DFT results

| compound | symmetry | case | functional | calculated Eg [eV] |
|---|---|---|---|---|
| SnHfO4 | Cc | - | DFT-PBEsol | 3.83 |
| SrMg2O3 | Immm | in the unit cell of BaMg2O3 | TM | 2.98 |